Simulation summary

Crystal	Symmetry	System	Theory	Remark	Result
Hf0.5Zr0.5O2, tetragonal, S.G. P42/nmc, cation sites 12.5% Lu and 12.5% Nb	-	stress-free, Hf12Zr12Lu4Nb4O64 SQS supercell, one configuration	r2SCAN+rVV10	this method missed its lab check	mean static dielectric constant at fixed strain 37.9; lowest principal clamped static permittivity ε^S 21.1; middle eigenvalue of the static dielectric tensor at fixed strain 43.6; ε_max^S (static, largest principal value) 49.0
gaseous VCl3(NHMe)	-	name: trichloro(methylamido)vanadium	binary-encounter-Bethe (BEB) theory on Hartree-Fock orbitals with an ωB97M-V threshold	not checked against measurements; its ionization threshold is unsure; Hartree-Fock's electronic state may differ from DFT's	kiz (Maxwellian, Te = 2 eV) 3.1e-16 m³/s; kiz (Maxwellian, Te = 3 eV) 2.9e-15 m³/s; kiz (Maxwellian, Te = 5 eV) 2.1e-14 m³/s; kiz (Maxwellian, Te = 10 eV) 1.1e-13 m³/s
the gas-phase ion-pair formation e⁻ + Mo(NtBu)2(NH2) → Mo(NtBu)(NH2)⁻ + NtBu⁺ (rearranged) + e⁻	-	-	r2SCAN-D4//ωB97X-D3(BJ)	not checked against measurements	0 K thermochemical limit for the reaction 10.08 eV
Ge_Mo in Mo(110) (site depth 2.1 Å)	-	-	RPBE on rescaled rev-vdW-DF2 geometries	the same calculation in rev-vdW-DF2 missed its lab check on pure metals; run without spin, though it may be magnetic	substitution energy of Ge for Mo relative to bulk Ge and bulk Mo 0.29 eV; impurity segregation energy, E(this site) − E(same site type 4.4 Å deep) 0.17 eV
amorphous Ta2O5 with 4.7 OH per nm²	-	MoCl5 adsorbed on a full inhibitor layer of (dimethylamino)trimethylsilane (bound by SiMe3(NMe2) + H* → SiC3H9* + C2H7N; 3.9 per nm²), less one molecule per cell,, 1.27 nm² cell, gas at 10 Pa	transition-state theory on rev-vdW-DF2//r2SCAN+rVV10	not checked against measurements; one patch of a glass that a learned potential made; the slab has a lower form; with estimated vibrations	log10(equilibrium coverage) of the molecularly adsorbed species at 400 °C, as a fraction of sites and with reactions neglected -10.2
SiMe3Cl adsorbed on bare monoclinic HfO2(-111)	-	coverage 0.76 per nm², reacted: split into SiC3H9 (on O) and Cl (on Hf), 1 Si-Cl bond opened	RPBE-D3//r2SCAN+rVV10	not checked against measurements; other products may be lower	reactive adsorption energy from the gas (negative if exothermic) -1.99 eV
gaseous Rh(iPr-amd)(CO)2	-	name: dicarbonyl(N,N'-diisopropylacetamidinato)rhodium	ωB97M-V//ωB97X-D3(BJ)	-	root-mean-square orbital radius r_rms of the excess electron (relaxed anion) 2.1 Å
clean AlN(10-10)	-	surface N atom (bonded to 3 Al, and to Ti of the adsorbate; level with the adsorbate-free surface's top heavy atom; one of 2 alike) beside intact adsorbed TiCl4, surface concentration Γ = 1.08 nm⁻²	r2SCAN on r2SCAN+rVV10 geometries	partly dissociated, with a bond stretched by over 18%	ground-state partial charge on N from Bader analysis -2.00 e; net Bader charge of the core-ionized nitrogen atom, core-hole charge included -1.61 e
BaCu	P63/mmc	r2SCAN structure	r2SCAN with spin–orbit coupling	without dispersion, so weakly bound layers or chains may lie too far apart	Sharvin conductance per unit area through the (0001) plane 0.199 ×10¹⁵ S/m²; Sharvin conductance per unit area through the (10-10) plane 0.222 ×10¹⁵ S/m²; Sharvin conductance per unit area through the (11-20) plane 0.220 ×10¹⁵ S/m²; Sharvin conductance per unit area through the (10-11) plane 0.229 ×10¹⁵ S/m²
intermediate in the aqueous cleavage of the Ge-O bond of GeH(GeH3)2-OH (a cluster model of germanium) by HF	-	3 further explicit waters, etchant at 1 mol/L, associative path; at this point: adduct	ωB97M-V/SMD//B3LYP-D4	-	bond order (Wiberg) of the Ge–O linkage to the departing fragment 0.17; q_IAO(central Ge) 0.58 e; charge of the departing O atom in the intrinsic atomic orbital basis -0.76 e; WBI of the newly formed Ge–F bond 0.47
gaseous SiMe2F2⁺	-	doublet, cation of: difluorodimethylsilane	ωB97X-D3(BJ)	-	highest Hirshfeld-integrated spin density on a single methyl ligand 0.64; Hirshfeld spin population on each F atom 0.03
amorphous phase of InGaZnO4 (3 K/ps quench)	-	In atom (bonded to 5 O; 3.74 Å from the defect) at an O vacancy (charge +2; the missing O was bonded to 1 In, 1 Ga and 2 Zn; nearest metals Ga at 1.9 Å, In at 2.1 Å, Zn at 2.5 Å, Zn at 2.5 Å and In at 3.7 Å)	r2SCAN meta-GGA	not checked against measurements; a learned potential made the glass; without the cell's charged background, about 0.2 eV higher per unit of positive charge; with the core hole its sign may differ	initial-state In 1s core-level binding energy shift relative to the In average in the defect-free film 0.43 eV; initial-state ΔBE(In 1s) vs. the same atom without the defect 0.30 eV
aniline adsorbed on bare Ge(100), with buckled dimers (p(2×2))	-	coverage 0.78 per nm², intact	RPA+rSE@PBEsol//r2SCAN+rVV10	this method missed its lab check	adsorption energy (negative if bound) -1.27 eV
Si(100)-(2×1) slab fully H-capped at the dimers, one H per dimer atom	-	etch step (*Ge)2(*SiH)SiF + HF(g) + H2O(g) → (*Ge)(*SiH)SiF2 + *GeH + H2O(g) (HF breaking the Si-Ge back bond, with H2O as the proton's relay; Ge in place of two of the site's Si neighbours), A = 1.18 nm² per surface cell	r2SCAN+rVV10	not checked against measurements	initial-state coadsorption energy E_coads for both molecules (negative values indicate binding) -0.90 eV; reaction energy from the separated reactants to the separated products -0.76 eV; energy of the adsorbed products relative to the separated reactants, before desorption -1.11 eV; desorption energy of the volatile product 0.35 eV
aqueous cleavage of the Hf-O bond of Hf(OH)3-OTi(OH)3 (a cluster model of doped or mixed HfO2) by H3PO4	-	3 extra explicit H2O, [etchant] = 1 M, incoming ligand coordinates to the metal first	PBE0-D3(BJ)/SMD//B3LYP-D4	this method missed its lab check; the change with temperature is unreliable; the metal has fewer neighbors than in many solids, so may react far more easily than its film; the metal may hold too few waters; ωB97M-V's barriers on metals are below measured ones; forms with a further bridge, which can be much lower, were left out	log10 of the per-bond transition state theory rate in s⁻¹ at 80 °C in 1 M etchant 2.0; log10 of the per-bond transition state theory rate in s⁻¹ at 160 °C in 1 M etchant 3.8
a Si dangling bond (backed by one Ge, one O and one Si) with added O near the interface of HfO2/SiO2 on Si0.75Ge0.25(001) strained to Si	-	0.6 Å into the Si0.75Ge0.25 from interface 1, the upper (001) face of Si0.75Ge0.25 against SiO2	r2SCAN meta-GGA	one site in one model; the site was built around H, so may be tight; a lower structure may be missing; the passivant also bonds to other atoms; not checked against measurements	dissociation energy for release of a free O atom, defect charge q = -1 in both initial and final states 7.08 eV; oxygen binding energy referenced to the isolated atom (Fermi energy at the center of the Si0.75Ge0.25 bandgap, positive if favorable) 6.48 eV; energy cost of removing the bound O as a free atom with EF at the conduction band edge of Si0.75Ge0.25 6.76 eV
a free-standing (111) film of 5 cation layers cut from polar orthorhombic (Pca21) ZrO2	-	polar axis c, at +1.5% biaxial strain, bare	r2SCAN+rVV10	not checked against measurements; the k-mesh can miss a band edge	ionisation energy of the positively polarised face 5.83 eV; ionization energy of the negative polar surface 7.01 eV; P+ surface electron affinity 2.78 eV; EA (negative polar face) 3.96 eV; calculated bandgap energy (counting any surface states) 3.05 eV
N substituting for one Si atom at a depth of 5.4 Å in Sc-terminated ScSi(010)	-	axes c < a < b, N relaxes off the site	RPBE on rescaled rev-vdW-DF2 geometries	the same calculation in rev-vdW-DF2 missed its lab check on pure metals	energy change on replacing one silicon atom with nitrogen drawn from gaseous NH3 less 3/2 H2, the removed atom going to solid silicon 2.08 eV
β-trisilicon tetranitride	-	(v_{N}–C_{Si}) defect complex, charge +1, Cs symmetry, local vibrational mode: the 2nd highest of 2	RPBE at r2SCAN's lattice	-	harmonic wavenumber ν̃ 1216 cm⁻¹
pseudomorphic Ru on clean cubic TaN(100)	-	-	rev-vdW-DF2	the same calculation in r2SCAN+rVV10 missed its lab check on wetting; depends on the slab's thickness, as the crystal is unstable; includes a change of the substrate itself; a soft, vacancy-free slab, unlike the real crystal; the slab's layers can slide, which moves energies by 0.2 eV	ΔE per atom for adding monolayer 1 from unstrained bulk metal (< 0 for wetting) 0.95 eV; surface energy change Δγ at 1 ML, with the film metal referenced to its bulk 1.58 J m⁻²; first-layer binding energy per atom with respect to isolated gas-phase atoms (positive if bound) 6.21 eV
wurtzite zinc monoxide	-	v_{Zn}, charge 0, spin 1, about Cs symmetry, nucleus: Zn with 4 O at 1.94 to 2.00 Å, 2.0 Å from the atom with the most spin, mean of 2 alike, the higher in isotropic coupling's size of 2 such	DD-PBE0 on HSE06 geometries	-	eQV_zz/h (⁶⁷Zn) 16.5 MHz; N↑ − N↓ in the atom's Voronoi cell 0.006 electrons
isolated Zr⁰–Bi⁰ atom pair	-	collision: head-on, energy: CM frame, electronic state: lowest found	scalar-relativistic ωB97M-V	not checked against measurements	distance of closest approach at 300 eV 1.000 Å; distance of closest approach at 1000 eV 0.745 Å; distance of closest approach at 3000 eV 0.541 Å
reaction cyclo[C(CH2CH3)CH2CH2CHCH]* → EtCpH* + H* on Ru(10-11)	-	EtCpH: 1-ethylcyclopentadiene	r2SCAN+rVV10//rev-vdW-DF2	the same calculation in rev-vdW-DF2 missed its lab check	forward barrier Ea,fwd, referenced to the adsorbed reactant 0.13 eV
Ru at the coincidence interface of Cu(111) with C-terminated 3C-SiC(-1-1-1)	-	most stable site, one solute atom per 0.72 nm², matched at 13:9 surface cells, rotated by 13.9°, SiC strained by -1.4% and -1.4%	r2SCAN meta-GGA	an idealized interface, with no sites tried inside the SiC	nearest Cu neighbour distance from the Ru solute 2.51 Å; Bader charge of the ruthenium solute -0.26 e; Hirshfeld magnetic moment on the Ru solute atom 0.00 μ_B; V_Vor(Ru solute) 11.7 Å^3